Calculated properties

[rev-vdW-DF2] FeBr2, sheet, two layers, parallel, Br over Br: WF = 5.41 eV
[PBE+D3(BJ)] tantalum disulfide, freestanding sheet, two layers, parallel, S over Ta: WF = 5.93 eV
[PBEsol] carbon, freestanding sheet, two layers, parallel, C over a hollow (remark: doubtful): WF = 4.33 eV
[LDA] HfSTe, sheet, two layers, turned 180°, S over S (remark: doubtful): WF = 4.92 eV